First-principles data

| Formula | Symmetry | Functional | RPBE energy barrier for dissociative chemisorption of N2(g) [eV] | RPBE energy barrier for N2 dissociation from the molecularly adsorbed state [eV] | ETS for N2 dissociation in RPBE [eV] | RPBE molecular adsorption energy of N2 [eV] | E_ads(dissociated N2, adjacent fragments, RPBE) [eV] |
|---|---|---|---|---|---|---|---|
| (0001)-oriented rhombohedral Li3Sr3Zn2P2 surface | R3m, rhombohedral | RPBE | 1.28 | 1.49 | 1.28 | -0.21 | -0.02 |